r2SCAN+rVV10 predicts that layered hexagonal (held flat) GaN with Ca on 8.33% of the cation sites and Hf on 8.33% of the cation sites (clamped to the wurtzite phase's (0001) plane at 0% biaxial strain, one quasi-random Ga40Ca4Hf4N48 cell) (remark: not checked against measurements) has an energy difference from the wurtzite film, E − E_film(wurtzite) of 440.1 meV per formula unit.